First-principles data

Mo at the Σ3(111)[1$\bar{1}$0] symmetric tilt CTB of fcc Cu, on Cu sites, solute coverage 1.51 atoms/nm²
functional: r2SCAN + Landauer transport
remark: this method missed its lab check on pure metals' clean boundaries; the solute hardly binds there; the solute's site lies off the boundary plane; may not be converged
Δγ$_{GB}$ (specific resistance change from the clean GB): 0.486 fΩ m²
areal resistance: 0.511 fΩ m²
1 − T̄ (T̄ = mean electron transmission probability): 36.3 %
specific Landauer conductance (per unit area): 0.7097 ×10¹⁵ S/m²

the aqueous reaction H2O + Si(OH)3(OAs(OH)2) → As(OH)3 + Si(OH)4, undissociated molecules at 1 mol/L in pure water, no explicit solvent
functional: LC-ωPBE-D3(BJ)/SMD//B3LYP-D4
remark: checked against only a few measurements
Gibbs free energy of reaction at 25 °C: -6.8 kJ mol⁻¹

ZrCuGa in P63/mmc, r2SCAN structure
functional: r2SCAN meta-GGA
remark: the lattice has imaginary phonons at 295 K in one or more functionals
⟨v$_{F}$⟩: 4.45 ×10⁵ m/s

P42/nmc-phase ZrO$_{2}$ whose cation sites are 3.12% Mg and whose O sites are 1.56% vacant, the vacancies compensating the dopant, Zr$_{31}$MgO$_{63}$ SQS supercell, one configuration, matched to the polar phase's (111) plane at -1% biaxial strain, own lowest-energy orientation
functional: r2SCAN meta-GGA
remark: not checked against measurements
shortest axis of the pseudocubic unit cell: 5.083 Å
intermediate pseudocubic lattice constant: 5.085 Å
length of the longest pseudocubic cell edge: 5.213 Å